Computed values

crystal & symmetry & theory & ΔE$_{mix}$ vs. R$\bar{3}$m Bi$_{4}$Se$_{2}$S and R$\bar{3}$m Bi$_{4}$Te$_{2}$S [meV per atom] \\
\hline
Bi$_{8}$TeSe$_{3}$S$_{2}$ & Pm & GFN1-xTB (tight binding) & 2.473 \\